Formula & Space group & Case & Method & Remark & Result \\
\hline
tetragonal ZrNi5Si & P4/mmm, no. 123 & platinum substitutional on nickel (12-fold site), substituted fraction x = 1/20 & SOGGA11 & - & density of states within about 0.4 eV of the Fermi level 0.380 states/eV per atom \\
orthorhombic Y3GaO & Cmcm, no. 63 & - & PBEsol & - & density of states within about 0.4 eV of the Fermi level 0.730 states/eV per atom; shear modulus (Hill average) 51.45 GPa; Young's modulus (Hill average) 128.3 GPa; Poisson's ratio (Hill average) 0.247; longitudinal speed of sound in a polycrystal 5.161 km/s; transverse speed of sound in a polycrystal 2.991 km/s \\
NbIr & Pmma & - & LDA & doubtful: the average over energy may be far from the value at the Fermi level itself, and can even change the other way & density of states within about 0.4 eV of the Fermi level 0.865 states/eV per atom \\
tetragonal Ba2Mg4Sn3Sb & P-4m2, no. 115 & - & PBEsol & doubtful & density of states within about 0.4 eV of the Fermi level 0.233 states/eV per atom \\